Computed values

Crystal, Space group, Case, Functional, Remark, Result
orthorhombic zirconium disilicide, Cmcm, "free-standing 0.55 nm thick (001) film, 3 atomic layers, 300 K, current along [1-10]", PBEsol + non-self-consistent spin-orbit coupling on rescaled r2SCAN geometries, not checked against measurements, ballistic conductance per width 3.57 G₀/nm; ballistic conductance per cross-sectional area 0.507 ×10¹⁵ S/m²; ratio to the bulk's ballistic conductance per area 2.10; ratio to the bulk's conductivity (at the same constant relaxation time) 2.44
cubic Al1 Sc1, Pm-3m, "free-standing 1.91 nm thick (110) film, 8 atomic layers, 300 K, current along [001]", RPBE on rescaled r2SCAN geometries, not checked against measurements, ballistic conductance per width (Fermi level shifted by -0.2 eV) 8.65 G₀/nm; ballistic conductance per width (Fermi level shifted by -0.1 eV) 9.18 G₀/nm; ballistic conductance per width (Fermi level shifted by +0.1 eV) 9.82 G₀/nm; ballistic conductance per width (Fermi level shifted by +0.2 eV) 10.3 G₀/nm
hexagonal cobalt metal, P6_3/mmc, "free-standing 0.79 nm thick (0001) film, 4 atomic layers, with 9.6 H atoms/nm² adsorbed in an ordered layer on the top face, 300 K, current along [11-20]", PBEsol, not checked against measurements, ballistic conductance per width 10.7 G₀/nm; ballistic conductance per cross-sectional area 1.04 ×10¹⁵ S/m²; ratio to the bulk's ballistic conductance per area 0.934; ratio to the bulk's conductivity (at the same constant relaxation time) 0.797; share of the ballistic conductance in the majority spin channel 43 %
Ta2N, P-3m1, "free-standing 0.49 nm thick (0001) film, 3 atomic layers, both faces Ta-terminated and cut 1.26 Å above the next N layer, 300 K, current along [11-20]", r2SCAN, not checked against measurements, ballistic conductance per width 5.84 G₀/nm; ballistic conductance per cross-sectional area 0.924 ×10¹⁵ S/m²; ratio to the bulk's ballistic conductance per area 1.31; ratio to the bulk's conductivity (at the same constant relaxation time) 1.26
orthorhombic iridium monosilicide, Pnma, "free-standing 1.66 nm thick (101) film, 24 atomic layers, both faces Ir-terminated and cut 0.21 Å above the next Si layer, 300 K, current along [010]", PBEsol on rescaled r2SCAN geometries, not checked against measurements; functionals differ widely on its moments, ballistic conductance per width 13.7 G₀/nm; ballistic conductance per cross-sectional area 0.640 ×10¹⁵ S/m²; ratio to the bulk's ballistic conductance per area 0.923; ratio to the bulk's conductivity (at the same constant relaxation time) 0.749
WC, P-6m2, "free-standing 1.28 nm thick (0001) film, 9 atomic layers, both faces W-terminated, with 6.8 O atoms/nm² adsorbed in an ordered layer on the top face, 300 K, current along [11-20]", RPBE on rescaled r2SCAN geometries, not checked against measurements, ballistic conductance per width 6.07 G₀/nm; ballistic conductance per cross-sectional area 0.366 ×10¹⁵ S/m²; ratio to the bulk's ballistic conductance per area 1.33; ratio to the bulk's conductivity (at the same constant relaxation time) 1.31; ratio to the clean film's ballistic conductance (along the same crystal direction) 0.912
trigonal Al3 Pd2, P-3m1, "free-standing 1.9 nm thick (10-10) film, 16 atomic layers, both faces Al-terminated, 300 K, current along [1-210]", PBEsol on rescaled r2SCAN geometries, not checked against measurements, ballistic conductance per width 11.5 G₀/nm; ballistic conductance per cross-sectional area 0.470 ×10¹⁵ S/m²; ratio to the bulk's ballistic conductance per area 0.843; ratio to the bulk's conductivity (at the same constant relaxation time) 0.726
cubic ruthenium monoaluminide, Pm-3m, "free-standing 1.12 nm thick (111) film, 13 atomic layers, both faces Al-terminated, with 6.5 F atoms/nm² adsorbed in an ordered layer on the top face, 300 K, current along [10-1]", RPBE on rescaled r2SCAN geometries, not checked against measurements, ballistic conductance per width 10.5 G₀/nm; ballistic conductance per cross-sectional area 0.717 ×10¹⁵ S/m²; ratio to the bulk's ballistic conductance per area 0.540; ratio to the bulk's conductivity (at the same constant relaxation time) 0.251; ratio to the clean film's ballistic conductance (along the same crystal direction) 1.02